β-silicon nitride (space group P6$_{3}$/m, hexagonal), substitutional Hg on the Si site ($\mathrm{Hg_{Si}}$), charge -1, spin 1/2, about Cs symmetry, nucleus: Hg with 4 N at 2.07 to 2.16 Å, part of the defect, 2.16 Å from the atom with the most spin
functional: PBEsol on HSE06 geometries
remark: the isotropic part lacks core polarization
isotropic ¹⁹⁹Hg hyperfine coupling a: -362 MHz
axial ¹⁹⁹Hg hyperfine coupling b (A∥ = a + 2b): 124 MHz

zinc-blende Si$_{0.5}$Ge$_{0.5}$, substitutional Hg on the Si site ($\mathrm{Hg_{Si}}$), an ordered alloy, charge -1, spin 1/2, about Cs symmetry, nucleus: Hg with 4 Ge at 2.50 to 2.63 Å, part of the defect, 2.63 Å from the atom with the most spin
functional: PBEsol on HSE06 geometries
remark: sensitive to the k-mesh; the isotropic part lacks core polarization
isotropic ¹⁹⁹Hg hyperfine coupling a: -70.9 MHz
axial ¹⁹⁹Hg hyperfine coupling b (A∥ = a + 2b): 98.7 MHz

magnesium oxide, substitutional Hg on the Mg site ($\mathrm{Hg_{Mg}}$), charge -1, spin 1/2, about Oh symmetry, nucleus: Hg with 6 O at 2.36 Å, part of the defect and with the most spin
functional: PBEsol on HSE06 geometries
remark: the isotropic part lacks core polarization
isotropic ¹⁹⁹Hg hyperfine coupling a: 20634 MHz
axial ¹⁹⁹Hg hyperfine coupling b (A∥ = a + 2b): 0.00 MHz